First-principles data

Crystal & Space group & Case & Theory & Remark & Result \\
\hline
InYNa₂I₆ & R3 & Mn_Na (site 2 of 2), 1 in every 6 substituted & HSE06 & - & a-axis lattice constant 8.089 Å; cell length c 21.85 Å; ⟨d⟩ from the doped site to its 6 NNs 3.055 Å; ΔV_atom/V_atom -2.195 % \\
In5AsSb4 & I-4 & (100) surface, 10.2 Å film & r2SCAN+D4 & doubtful: the cells may differ in a second way, such as a distortion that only some of them made, so their differences needn't come from the stated change & ionization potential (IP) 4.92 eV \\
RbFr₄Br₅(1 0 0) surface & Immm & 10.2-Å-thick slab & HSE06 & - & mean nearest-neighbour distance 3.527 Å; film thickness t from the outermost nuclear positions 7.742 Å; shortest interatomic distance d_min 3.334 Å \\
MgFr₂S₂ & Ibam & - & MS-PBEl & - & harmonic mean of the directional hole effective masses 1.713 mₑ \\
VTi₂WC₄ & R3̄m & Zr_W, 1 in every 4 substituted & r2SCAN-L & doubtful: it includes the strain energy of another functional's geometry & ΔE_sub -1.56 eV \\
digallium pentatelluride & I4/m & Ni_Ga, 1 in every 8 substituted & PBEsol & - & net μ_spin per cell 0.995 Bohr magnetons; maximum local spin moment 0.443 Bohr magnetons \\
InMgCa(1 0 0) surface & P4/nmm & 17.8-Å-thick slab & HSE06 & doubtful & mean density of states in a window of roughly ±0.2 eV centred on E_F 0.410 states/eV per atom \\
aluminium selenide & P3m1 & sheet, 1-layer-thick film & PET-MAD-S 1.6+D3(BJ) (machine-learned potential) & - & formation energy from the elements -0.93 eV per atom \\